RPBE//r²SCAN+rVV10 predicts that the etch reaction HfF4(s) + 3 H2O(g) → HfF(OH)3(g) + 3 HF(g) of solid HfF₄ in C2/c (remark: only r2SCAN+rVV10 has a lab check's verdict) has a net reaction energy per atom removed of 2.20 eV.
r²SCAN+rVV10 gives the reaction Cu* + Cl* + PEt3(g) → Cu vacancy + CuCl(PEt3)(g) at a top Cu atom (originally bonded to 3 Cl) on CuCl(110) slab (1.60 nm² surface cell) (remark: not checked against measurements; the whole slab distorted, so it may not be the real surface) a net reaction energy per atom removed of 0.27 eV.
HSE06-D3(BJ)//r²SCAN+rVV10 gives the reaction Cu* + Br* + Hhfac(g) → Cu vacancy + Cu(hfac)(g) + HBr(g) at a top Cu atom (originally bonded to 3 Br) on CuBr(110) slab (1.78 nm² surface cell) (remark: r2SCAN+rVV10 missed its lab check on which materials etch; the whole slab distorted, so it may not be the real surface) a net reaction energy per atom removed of 3.48 eV.
RPBE//r²SCAN+rVV10 predicts that the reaction Zr* + 4 F* + Htfac(g) → Zr vacancy + ZrF3(tfac)(g) + HF(g) (tfac = trifluoroacetylacetonate) at a top Zr atom (originally bonded to 6 F; already out on the surface, 6.4 Å from its lattice site) on fluorinated monoclinic ZrO2(-111), with 18.0 F per nm² (in a rebuilt form of the surface, 1.33 nm² cell) (remark: r2SCAN+rVV10 missed its lab check on which materials etch; the surface has many rebuilt forms, and lower ones may exist; the surface is metastable, as it has a lower form) has a net reaction energy per atom removed of 1.11 eV.
rev-vdW-DF2//r²SCAN+rVV10 predicts that the reaction Y* + 3 F* + SiBr4(g) → Y vacancy + YF2Br(g) + SiFBr3(g) at a top Y atom (originally bonded to 8 F) on YF₃(010) slab (1.66 nm² surface cell) (remark: r2SCAN+rVV10 missed its lab check on which materials etch) has a net reaction energy per atom removed of 5.15 eV.
rev-vdW-DF2//r²SCAN+rVV10 predicts that the reaction La* + 3 Cl* + 3 HI(g) → La vacancy + LaI3(g) + 3 HCl(g) at a top La atom (originally bonded to 8 Cl) on LaCl₃(101̄0) slab (1.96 nm² surface cell) (remark: r2SCAN+rVV10 missed its lab check on which materials etch) has a net reaction energy per atom removed of 4.70 eV.
HSE06-D3(BJ)//r²SCAN+rVV10 predicts that the reaction Zr* + 4 F* + 3 HI(g) → Zr vacancy + ZrFI3(g) + 3 HF(g) at a top Zr atom (originally bonded to 6 F) on (1̄11) face of β-ZrF₄ (1.80 nm² surface cell) (remark: r2SCAN+rVV10 missed its lab check on which materials etch) has a net reaction energy per atom removed of 3.03 eV.
ωB97M-V//r²SCAN+rVV10 gives the reaction Ga* + 3 F* + 3 C2H6(g) → Ga vacancy + Ga(C2H5)3(g) + 3 HF(g) at a top Ga atom (originally bonded to 5 F) on glassy GaF₃ (1.39 nm² surface cell) (remark: r2SCAN+rVV10 missed its lab check on which materials etch; one site of one small amorphous model) a net reaction energy per atom removed of 5.98 eV.
r²SCAN+rVV10 predicts that the etch reaction BaF2(s) + 2 CH4(g) → Ba(CH3)2(g) + 2 HF(g) of solid BaF₂ in Fm-3m has a net reaction energy per atom removed of 9.86 eV.
rev-vdW-DF2//r²SCAN+rVV10 gives the etch reaction SnF4(s) + 3 CH3OH(g) → SnF(OCH3)3(g) + 3 HF(g) of solid SnF₄ in I4/mmm (remark: only r2SCAN+rVV10 has a lab check's verdict) a net reaction energy per atom removed of 2.20 eV.
RPBE//r²SCAN+rVV10 gives the reaction Pd* + 2 Cl* + 2 CH3OH(g) → Pd vacancy + Pd(OCH3)2(g) + 2 HCl(g) at a top Pd atom (originally bonded to 4 Cl) on α-PdCl₂(110) (1.55 nm² surface cell) (remark: r2SCAN+rVV10 missed its lab check on which materials etch) a net reaction energy per atom removed of 3.55 eV.
ωB97M-V//r²SCAN+rVV10 predicts that the etch reaction MgCl2(s) + 2 CNCH3(g) → MgCl2(CNCH3)2(g) of solid MgCl₂ in R-3m (remark: only r2SCAN+rVV10 has a lab check's verdict) has a net reaction energy per atom removed of 0.90 eV.